Calculated properties

RPBE gives Ir2NiSi6 (100) (Immm, orthorhombic) (3.9 Å film) (remark: doubtful: it includes the strain energy of another functional's geometry) a surface formation energy of 1.30 J/m^2.